When ZrCu3 (No. 194) is calculated with WC, the electronic DOS in a window of about ±0.2 eV centered on the Fermi energy is 0.742 states/eV per atom. When SnPtO4 (No. 10) is calculated with DFT (PBEsol), the formation energy per atom is -1.13 eV atom⁻¹.